Calculated properties

Crystal; System; Method; Highest harmonic normal-mode frequency of the guest with all host atoms fixed [1/cm]; ω_harm of the guest (2nd highest mode, fixed sheet) [1/cm]; 3rd highest harmonic wavenumber of the guest with the sheet frozen [1/cm]; 4th highest harmonic frequency from the guest-only partial Hessian [1/cm]; 5th highest harmonic frequency from the guest-only partial Hessian [1/cm]
individual N2 molecule on an unsupported graphene monolayer containing a single-ring six-vacancy cluster with 6 N_C substitutions on its rim; at the maximum of the minimum-energy path through the sheet; r2SCAN+rVV10; 2498; 194; 192; 166; 147